Computed values

monoclinic BeP2 (#15), (11-1) surface, terminated by Be3P3 over BeP5, from the bulk band edges by HSE06 hybrid DFT -> electron affinity 3.85 eV
15R-ZnS (R3m), (10-14) surface, ending in Zn over Zn and S, from the bulk band edges by HSE06 hybrid DFT -> electron affinity 2.80 eV; vs measured: ZnS (phase not stated): electron affinity = 3.9 eV (300 K)